| compound | space group | theory | result |
|---|---|---|---|
| Bi3Er5 | Pnma | r2SCAN+rVV10 | DOS(E_F) 0.66 per eV per atom |
| Pu2C3-type C3Gd2 | - | r2SCAN | smallest carbon–carbon separation d_min 1.33 Å; first-neighbor distance r(Gd–C) 2.55 Å |